Computed values

[r2SCAN-D4/SMD//B3LYP-D4] the aqueous cleavage of the Ge-Si bond of GeH2(SiH3)-SiH3 (a cluster model of SiGe) by F⁻ with NH4⁺, 3 further explicit waters, etchant at 1 mol/L, its parts already together, direct path with no adduct (remark: this method missed its lab check; ωB97M-V's barriers for Ge and SiGe are far above those from measured etch rates): Δ‡G at 25 °C (greatest increase from the reactants or any preceding local minimum) = 176.2 kJ/mol, log₁₀(k_TST/s⁻¹) per bond (25 °C, [preassociated etchant] = 1 M) = -18.1
[ωB97M-V/SMD//B3LYP-D4] aqueous Si(OSiH₃)₂(OH)-OSiH₃ + H₃PO₄ reaction (Si–O cleavage, SiO₂ cluster model), 3 additional explicit water molecules, 1 M etchant, associative pathway, not the lowest path found (remark: this method missed its lab check): Δ‡G at 25 °C (greatest increase from the reactants or any preceding local minimum) = 82.9 kJ/mol
[ωB97M-V/SMD//B3LYP-D4] aqueous cleavage of the Si-O bond of Si(CH3)3-OSi(OH)3 (a cluster model of a silylated oxide or low-k film) by HF with HCl, extra explicit H2O: 3, etchant: 1 mol/L, preassociated, pathway: direct, no adduct (remark: this method missed its lab check): Δ‡G at 25 °C (greatest increase from the reactants or any preceding local minimum) = 87.3 kJ/mol, log₁₀(k_TST/s⁻¹) per bond (25 °C, [preassociated etchant] = 1 M) = -2.5
[LC-ωPBE-D3(BJ)/SMD//B3LYP-D4] HF-induced Si–Cl bond rupture in SiH₃-Cl in aqueous media, plus 3 explicit H2O, etchant conc. 1 M, proceeding associatively (remark: this method missed its lab check; rough, as its top isn't a saddle): Δ‡G at 25 °C (greatest increase from the reactants or any preceding local minimum) = 43.2 kJ/mol, log10(k_Eyring/s⁻¹) per bond at 25 °C with 1 mol/L etchant = 5.2
[LC-ωPBE-D3(BJ)/SMD//B3LYP-D4] Si–O bond cleavage in Si(OH)F₂-OSiH₃ (a cluster model of SiO₂) by HF₂⁻ in aqueous solution, 6 additional explicit water molecules, 1 M etchant, associative pathway, not the lowest path found (remark: this method missed its lab check): Δ‡G at 25 °C (greatest increase from the reactants or any preceding local minimum) = 34.6 kJ/mol
[ωB97M-V/C-PCM//B3LYP-D4] wet-chemical oxidation of the Si-C bond in a SiOCH low-k dielectric (Si(OH)₃-CH₃ cluster) by aqueous H₂SO₅, stepwise oxidation by 1 molar preassociated etchant with 3 added explicit waters (remark: this method missed its lab check; probably too high, as this functional overestimates saddles with a long O-O bond): Δ‡G at 25 °C (greatest increase from the reactants or any preceding local minimum) = 167.0 kJ/mol, log₁₀(k_TST/s⁻¹) per bond (25 °C, [preassociated etchant] = 1 M) = -16.5
[PBE0-D3(BJ)/SMD//B3LYP-D4] aqueous cleavage of the Ga-N bond of [Ga(OH)3-NH2]⁻ (a cluster model of GaN in an alkali) by acid hydrolysis with H3O⁺, hydrolysis reaction, 3 additional explicit waters, etchant concentration 1 mol/L (remark: this method missed its lab check; the metal has fewer neighbors than in many solids, so may react far more easily than its film; the metal may hold too few waters; ωB97M-V's barriers on metals are below measured ones): Δ‡G at 25 °C (greatest increase from the reactants or any preceding local minimum) = 41.8 kJ/mol, log10(k_Eyring/s⁻¹) per bond at 25 °C with 1 mol/L etchant = 5.5
[LC-ωPBE-D3(BJ)/SMD//B3LYP-D4] wet-chemical Si-H bond oxidation by aqueous H₂O₂ in a SiH(SiH₃)₂-H cluster representing silicon, stepwise oxidation mechanism, 3 additional explicit waters, etchant concentration 1 mol/L (remark: this method missed its lab check): Δ‡G at 25 °C (greatest increase from the reactants or any preceding local minimum) = 165.8 kJ/mol, log10(k_Eyring/s⁻¹) per bond at 25 °C with 1 mol/L etchant = -16.3
[ωB97M-V/C-PCM//B3LYP-D4] aqueous cleavage of the Si-Cl bond of Si(OSiH3)3-Cl (a cluster model of SiO2 with leftover Cl) by water, adduct-free direct route in pure H₂O, 3 explicit waters in addition to the reactants (remark: this method missed its lab check): Δ‡G at 25 °C (greatest increase from the reactants or any preceding local minimum) = 47.7 kJ/mol, log10 of the Eyring rate constant per bond (s⁻¹) in pure water at 25 °C = 4.4
[PBE0-D3(BJ)/SMD//B3LYP-D4] NH₃-assisted hydrolysis of the Ge–Si bond in the SiGe cluster model GeH₂(SiH₃)-SiH₃ in aqueous solution, extra explicit H2O: 3, etchant: 1 mol/L, pathway: direct, no adduct (remark: this method missed its lab check; ωB97M-V's barriers for Ge and SiGe are far above those from measured etch rates): Δ‡G at 25 °C (greatest increase from the reactants or any preceding local minimum) = 152.8 kJ/mol, log10(k_Eyring/s⁻¹) per bond at 25 °C with 1 mol/L etchant = -14.0
[PBE0-D3(BJ)/SMD//B3LYP-D4] the aqueous oxidation of the Ge-Ge bond of Ge(GeH3)(SiH3)(OH)-GeH3 (a cluster model of SiGe) by H2O2, 3 further explicit waters, etchant at 1 mol/L, an alternative to the lowest path found, one-step oxidation (remark: this method missed its lab check; ωB97M-V's barriers for Ge and SiGe are far above those from measured etch rates): Δ‡G at 25 °C (greatest increase from the reactants or any preceding local minimum) = 135.5 kJ/mol
[PBE0-D3(BJ)/SMD//B3LYP-D4] ethylenediamine-assisted reaction Si(OH)F₂-OSiH₃ + H2O (aq, Si-O cleavage, SiO₂ cluster model), 3 additional explicit water molecules, 1 M etchant, associative pathway, not the lowest path found (remark: this method missed its lab check): Δ‡G at 25 °C (greatest increase from the reactants or any preceding local minimum) = 45.8 kJ/mol
[DLPNO-CCSD(T)/CBS//B3LYP-D4 plus ωB97M-V/SMD solvation] aqueous cleavage of the B-N bond of B(OH)2-NHBH2 (a cluster model of boron nitride) by HF with H3O⁺, 1 M pre-complexed etchant, +3 explicit H2O, associative route (remark: this method missed its lab check): Δ‡G at 25 °C (greatest increase from the reactants or any preceding local minimum) = 65.3 kJ/mol, log₁₀(k_TST/s⁻¹) per bond (25 °C, [preassociated etchant] = 1 M) = 1.3
[r2SCAN-D4/SMD//B3LYP-D4] the aqueous cleavage of the Si-Si bond of Si(OH)3-SiH3 (a cluster model of silicon) by NH3, 3 further explicit waters, etchant at 1 mol/L, associative path (remark: this method missed its lab check): Δ‡G at 25 °C (greatest increase from the reactants or any preceding local minimum) = 96.5 kJ/mol, log10(k_Eyring/s⁻¹) per bond at 25 °C with 1 mol/L etchant = -4.1
[ωB97M-V/C-PCM//B3LYP-D4] aqueous cleavage of the In-O bond of In(OH)2(H2O)-OSi(OH)3 (a cluster model of a silicate of In) by acid hydrolysis with H3O⁺, hydrolysis reaction, 3 additional explicit waters, etchant concentration 1 mol/L (remark: this method missed its lab check; the metal has fewer neighbors than in many solids, so may react far more easily than its film; the metal may hold too few waters; ωB97M-V's barriers on metals are below measured ones; forms with a further bridge, which can be much lower, were left out): Δ‡G at 25 °C (greatest increase from the reactants or any preceding local minimum) = 49.8 kJ/mol, log10(k_Eyring/s⁻¹) per bond at 25 °C with 1 mol/L etchant = 4.1
[r2SCAN-D4/SMD//B3LYP-D4] HF₂⁻-mediated Si–O bond scission in aqueous Si(OH)₃-OGa(OH)₂(H₂O) (a molecular model of gallium silicate), 3 additional explicit water molecules, 1 M etchant, associative pathway, not the lowest path found (remark: this method missed its lab check; the metal has fewer neighbors than in many solids, so may react far more easily than its film; the metal may hold too few waters; forms with a further bridge, which can be much lower, were left out): Δ‡G at 25 °C (greatest increase from the reactants or any preceding local minimum) = 49.5 kJ/mol
[DLPNO-CCSD(T)/CBS//B3LYP-D4 plus ωB97M-V/SMD solvation] the aqueous cleavage of the Si-N bond of Si(NH2)(OH)2-NH2 (a cluster model of silicon nitride) by acid hydrolysis with H3O⁺, 3 further explicit waters, etchant at 1 mol/L, associative path (remark: this method missed its lab check; ωB97M-V's Si-N barriers are far below those from measured etch rates): Δ‡G at 25 °C (greatest increase from the reactants or any preceding local minimum) = 32.9 kJ/mol, log10(k_Eyring/s⁻¹) per bond at 25 °C with 1 mol/L etchant = 7.0
[r2SCAN-D4/SMD//B3LYP-D4] the aqueous cleavage of the Y-O bond of Y(OH)2(H2O)-OY(OH)2(H2O) (a cluster model of Y2O3) by acid hydrolysis with H3O⁺, 3 further explicit waters, etchant at 1 mol/L, hydrolysis (remark: this method missed its lab check; the metal has fewer neighbors than in many solids, so may react far more easily than its film; the metal may hold too few waters; ωB97M-V's barriers on metals are below measured ones; forms with a further bridge, which can be much lower, were left out): Δ‡G at 25 °C (greatest increase from the reactants or any preceding local minimum) = 47.2 kJ/mol, log10(k_Eyring/s⁻¹) per bond at 25 °C with 1 mol/L etchant = 4.5
[ωB97M-V/C-PCM//B3LYP-D4] aqueous oxidation of the Si-B bond of Si(OH)3-BH3⁻ (a cluster model of boron-doped silicon) by H2O2, single-step oxidation in 1 M etchant, 3 extra water molecules treated explicitly (remark: this method missed its lab check; B3LYP-D4 and ωB97M-V disagree, so the saddle may be misplaced; probably too high, as this functional overestimates saddles with a long O-O bond): Δ‡G at 25 °C (greatest increase from the reactants or any preceding local minimum) = 134.7 kJ/mol, log10(k_Eyring/s⁻¹) per bond at 25 °C with 1 mol/L etchant = -10.8
[ωB97M-V/SMD//B3LYP-D4] H₂SO₄-assisted hydrolysis of the Si–N bond in the silicon nitride cluster model Si(NHSiH₃)₂F-NHSiH₃ in aqueous solution, 1 M pre-complexed etchant, +3 explicit H2O, associative route (remark: this method missed its lab check; ωB97M-V's Si-N barriers are far below those from measured etch rates): Gibbs free energy barrier at 25 °C (largest rise from the reactants or any preceding minimum, including off-path minima) = 69.4 kJ/mol, log₁₀(k_TST/s⁻¹) per bond (25 °C, [preassociated etchant] = 1 M) = 0.6
[ωB97M-V/C-PCM//B3LYP-D4] aqueous In(OH)₂(H₂O)-OIn(OH)₂(H₂O) + HCl reaction (In–O cleavage, In₂O₃ cluster model), with 3 extra waters treated explicitly, 1 mol L⁻¹ preassembled etchant, metal first coordinates the incoming group (remark: this method missed its lab check; the metal has fewer neighbors than in many solids, so may react far more easily than its film; the metal may hold too few waters; ωB97M-V's barriers on metals are below measured ones; forms with a further bridge, which can be much lower, were left out): Δ‡G at 25 °C (greatest increase from the reactants or any preceding local minimum) = 38.8 kJ/mol, log₁₀(k_TST/s⁻¹) per bond (25 °C, [preassociated etchant] = 1 M) = 6.0
[LC-ωPBE-D3(BJ)/SMD//B3LYP-D4] the aqueous cleavage of the Si-C bond of Si(CH3)2(OH)-CH3 (a cluster model of a low-k organosilicate) by HF, 3 further explicit waters, etchant at 1 mol/L, an alternative to the lowest path found, direct path with no adduct (remark: this method missed its lab check): Δ‡G at 25 °C (greatest increase from the reactants or any preceding local minimum) = 183.5 kJ/mol
[ωB97M-V/C-PCM//B3LYP-D4] Si–N bond cleavage in Si(NH₂)₃-NHCH₃ (a cluster model of SiCN) by OH⁻ in aqueous solution, plus 3 explicit H2O, etchant conc. 1 M, proceeding associatively (remark: this method missed its lab check; ωB97M-V's Si-N barriers are far below those from measured etch rates): Δ‡G at 25 °C (greatest increase from the reactants or any preceding local minimum) = 80.9 kJ/mol, log10(k_Eyring/s⁻¹) per bond at 25 °C with 1 mol/L etchant = -1.4
[r2SCAN-D4/SMD//B3LYP-D4] oxidative attack of H₂O₂ on the Si–Sn bond of the SiH₃–SnH₃ cluster model of SiGeSn in water, stepwise oxidation mechanism, 3 additional explicit waters, etchant concentration 1 mol/L (remark: this method missed its lab check): Δ‡G at 25 °C (greatest increase from the reactants or any preceding local minimum) = 88.0 kJ/mol, log10(k_Eyring/s⁻¹) per bond at 25 °C with 1 mol/L etchant = -2.6
[ωB97M-V/SMD//B3LYP-D4] the aqueous cleavage of the Si-C bond of Si(OH)3-C≡CH (a cluster model of a low-k film, as made or after a plasma) by acid hydrolysis with H3O⁺, 3 further explicit waters, etchant at 1 mol/L, an alternative to the lowest path found, associative path (remark: this method missed its lab check; probably too high, as the hydronium must stay beside the bond): Δ‡G at 25 °C (greatest increase from the reactants or any preceding local minimum) = 153.0 kJ/mol
[ωB97M-V/SMD//B3LYP-D4] Si–N bond-breaking reaction between H₃PO₄ and SiF₃-NHSiH₃ (silicon nitride in the cluster approximation) under aqueous conditions, plus 3 explicit H2O, etchant conc. 1 M, proceeding associatively (remark: this method missed its lab check; ωB97M-V's Si-N barriers are far below those from measured etch rates): Δ‡G at 25 °C (greatest increase from the reactants or any preceding local minimum) = 43.8 kJ/mol, log10(k_Eyring/s⁻¹) per bond at 25 °C with 1 mol/L etchant = 5.1
[PBE0-D3(BJ)/SMD//B3LYP-D4] H₃PO₄-assisted hydrolysis of the Si–O bond in the SiO₂ cluster model Si(OSiH₃)₂(OCH₃)-OSiH₃ in aqueous solution, plus 3 explicit H2O, etchant conc. 1 M, proceeding associatively (remark: this method missed its lab check): Δ‡G at 25 °C (greatest increase from the reactants or any preceding local minimum) = 100.8 kJ/mol, log10(k_Eyring/s⁻¹) per bond at 25 °C with 1 mol/L etchant = -4.9
[r2SCAN-D4/SMD//B3LYP-D4] aqueous reaction between the OH⁻ anion and Si(SiH₃)(OH)₂-H (a cluster analogue of silicon) that breaks the Si–H bond, plus 3 explicit H2O, etchant conc. 1 M, proceeding associatively (remark: this method missed its lab check): Δ‡G at 25 °C (greatest increase from the reactants or any preceding local minimum) = 44.5 kJ/mol, log10(k_Eyring/s⁻¹) per bond at 25 °C with 1 mol/L etchant = 5.0
[ωB97M-V/SMD//B3LYP-D4] aqueous reaction of water with the GaAs model cluster Ga(OH)₂(H₂O)-AsH₂ that breaks the Ga–As bond, no further explicit waters, etchant at 1 mol/L, hydrolysis (remark: this method missed its lab check; the metal has fewer neighbors than in many solids, so may react far more easily than its film; the metal may hold too few waters; ωB97M-V's barriers on metals are below measured ones): Δ‡G at 25 °C (greatest increase from the reactants or any preceding local minimum) = 98.1 kJ/mol, log10 of the Eyring rate constant per bond (s⁻¹) in pure water at 25 °C = -4.4
[ωB97M-V/SMD//B3LYP-D4] joint attack of HF and H₃O⁺ on Si(OH)₃-OGa(OH)₂(H₂O) (a cluster representing gallium silicate) that breaks the Si–O bond in water, 3 extra explicit H2O, [preassociated etchant] = 1 M, associative alternative to the lowest-energy path found (remark: this method missed its lab check; the metal has fewer neighbors than in many solids, so may react far more easily than its film; the metal may hold too few waters; forms with a further bridge, which can be much lower, were left out): Δ‡G at 25 °C (greatest increase from the reactants or any preceding local minimum) = 55.2 kJ/mol
[LC-ωPBE-D3(BJ)/SMD//B3LYP-D4] Ga–O bond cleavage in Ga(OH)₂(H₂O)-OGa(OH)₂(H₂O) (a cluster model of Ga₂O₃) by HF₂⁻ in aqueous solution, 1 M etchant, 3 more waters treated explicitly, bond from the metal to the incoming group forms first (remark: this method missed its lab check; rough, as its top isn't a saddle; the metal has fewer neighbors than in many solids, so may react far more easily than its film; the metal may hold too few waters; ωB97M-V's barriers on metals are below measured ones; forms with a further bridge, which can be much lower, were left out): Δ‡G at 25 °C (greatest increase from the reactants or any preceding local minimum) = 17.3 kJ/mol, log10(k_Eyring/s⁻¹) per bond at 25 °C with 1 mol/L etchant = 9.8
[LC-ωPBE-D3(BJ)/SMD//B3LYP-D4] the aqueous cleavage of the Si-C bond of Si(OSiH3)2(OH)-CH3 (a cluster model of a low-k organosilicate) by water, 3 further explicit waters, in pure water, associative path (remark: this method missed its lab check): Δ‡G at 25 °C (greatest increase from the reactants or any preceding local minimum) = 205.6 kJ/mol, log10 of the Eyring rate constant per bond (s⁻¹) in pure water at 25 °C = -23.2